formula; system; functional; remark; result
hydroxylated m-ZrO2(001) slab with 7.5 bridge-bonded OH per nm² of surface; "O atom (in Cl2HHfO; bonded to H and Hf, and to Zr of the surface) of the adsorbed product of the step O-HfCl3* + H2O → O-HfCl2(OH)* + HCl (earlier: HfCl4 binds at O-H and loses Cl as HCl), coverage 0.93 × 10¹⁴ cm⁻²"; HSE06 ΔSCF on r2SCAN+rVV10 geometries; "its lab check passed, but had no case like this; the product may have lower forms"; "O 1s BE (vs. E_vac of the adsorbate-free surface, one-point calibration to experiment) 537.05 eV; O 1s core-level shift with respect to the substrate line 2.00 eV"
InAlP2 (P-4m2) with Se on 6.25% of the P sites (1.4×10²¹ cm⁻³); ordered alloy, periodic array of neutral dopants, at the undoped r2SCAN lattice, no spin-orbit coupling; TASK on r2SCAN geometries; not checked against measurements; "Fermi level relative to the conduction band minimum in the rigid-band model of the undoped host with the same number of electrons 0.275 eV; g(EF) of the undoped host in the rigid-band model at equal electron concentration 6.9e+21 per eV per cm³"